First-principles data

Q: What does r2SCAN+rVV10 give for IrTeSe (P3m1)?
A: The DOS at the Fermi level (SOC included) is 0.58 per eV per atom.

Q: What does r²SCAN give for La2Ir5P2 (P4/mmm)?
A: The DOS at the Fermi level (SOC included) is 0.31 per eV per atom and the cohesive energy with SOC is 5.96 eV/atom.